Calculated properties

Within PBEsol, La$_2$CoSn (space group Pnma) is found to have a theoretical density of 7.068 g/cm3, an average nearest-neighbour interatomic distance of 2.689 Å, a lattice parameter a of 8.487 Å, a b-axis lattice constant of 4.280 Å, a unit cell dimension c of 11.78 Å and an average distance from the Co site to its 9 nearest neighbors of 2.810 Å. Hf3Ni3Ge2Si (space group P-62m) was studied in PBEsol, where its DOS near E$_F$ (about ±0.2 eV) equals 0.502 states/eV per atom. Within PET-MAD-S 1.6 (machine-learned potential), Ga$_2$AlB$_2$As$_5$ (space group R3m) is found to have a formation enthalpy of -0.16 eV per atom. Mo$_2$W$_2$S$_5$Te$_3$ (space group P3m1) was studied in r²SCAN+D3(BJ), where its formation enthalpy equals -0.66 eV per atom. Within r²SCAN+SOC, LuScMn$_4$C$_4$ (space group F222) is found to have a DOS near E$_F$ (about ±0.2 eV) of 0.687 states/eV per atom. Within HSE06+D3, CH$_4$N$_2$Te (space group Pnma) is found to have a theoretical density of 2.518 g/cm3, an average nearest-neighbour interatomic distance of 1.189 Å, a lattice parameter a of 8.286 Å, a b-axis lattice constant of 9.146 Å, a unit cell dimension c of 5.975 Å and an average distance from the Te site to its first coordination shell of 2.097 Å. MnCu4Al5 (space group P4/mmm) (-1.5% biaxial strain in the (100) plane) was studied in PBEsol+DMFT, where its largest screened d-shell local moment in the paramagnetic phase equals 1.050 Bohr magnetons, its largest instantaneous d-shell magnetic moment equals 2.076 Bohr magnetons and its mass enhancement m*/m equals 1.972. Within PET-OMat-S (machine-learned potential), In2AsSb2P5 (space group I-4m2) (remark: doubtful: it relaxed to a cell whose proportions differ from the given one's by over 8%) is found to have a lowest Γ-point phonon frequency excluding acoustic modes (imaginary reported as negative) of 21.91 cm^-1. CaP$_4$ (space group P2$_1$/c) was studied in r2SCAN, where its formation enthalpy equals -0.60 eV per atom. Within r2SCAN, ScCo (space group Cmcm) (on the lattice of YCo) (remark: doubtful) is found to have a mean Fermi velocity ⟨v$_F$⟩ of 2.501 10⁵ m/s. Within PET-MAD-S 1.6 (machine-learned potential), Cd5HgSSe5 (space group P3m1) is found to have a Hill shear modulus of 16.22 GPa, an E$_{VRH}$ of 43.84 GPa, a single-crystal elastic constant C11 of 72.71 GPa, a single-crystal elastic constant C12 of 39.09 GPa, a single-crystal elastic constant C13 of 35.31 GPa and a single-crystal elastic constant C33 of 78.01 GPa. YScSb (space group I4/mmm) was studied in PBEsol, where its theoretical density equals 5.700 g/cm3, its average nearest-neighbour interatomic distance equals 3.049 Å, its lattice parameter a equals 4.294 Å, its unit cell dimension c equals 16.16 Å and its average distance from the Y site to its 13 nearest neighbors equals 3.486 Å. Within SOGGA, Ba4AsI5 (space group Immm) is found to have an average volume per atom of 44.1 Å3/atom. Within vdW-DF3-opt1, chalcopyrite silver gallium selenide (space group I$\bar{4}$2d) is found to have a computed minimum vertical band gap of 0.146 eV. When AgGaSe2 (I-42d) is measured, the band gap is 1.74 eV (chalcopyrite, direct). Within r2SCAN, Cu3AsS4 (space group P-43m) (+2% biaxial strain in the (111) plane, other dimensions held) is found to have a DOS near E$_F$ (about ±0.2 eV) of 0.334 states/eV per atom, a ΔE vs. the undeformed cell of 7.717 meV atom⁻¹ and an average in-plane normal stress (+ tensile, − compressive) of 3.428 GPa. Within LDA, MnFeHfSn$_2$ (space group I$\bar{4}$m2) is found to have a single-crystal elastic constant C44 of 40.43 GPa, a maximum local spin moment of 2.655 Bohr magnetons, a MAE (positive for easy axis) of -0.287 meV atom⁻¹, a uniaxial magnetocrystalline anisotropy constant K$_u$ (positive for easy axis) of -2.631 MJ/m³ and an orbital magnetic moment of the most magnetic element of 0.023 Bohr magnetons.